Simulation summary

When an O atom (bonded to 1 In, 2 Ga and 1 Zn; 3.20 Å from the defect) at an O vacancy holding one H (charge -1; as H on metal; the missing O was bonded to 3 In; nearest metals In at 1.6 Å, In at 2.1 Å, In at 2.2 Å, Ga at 2.9 Å and Ga at 3.5 Å) in amorphous InGaZnO4 cooled from the melt at 3 K/ps is calculated with HSE06 on r²SCAN geometries (remark: such values missed their lab check; a learned potential made the glass; metals trap two of the electrons, and in HSE06 such forms are almost never as stable as charge +1), the ¹⁷O quadrupolar coupling constant C_Q is -1.76 MHz.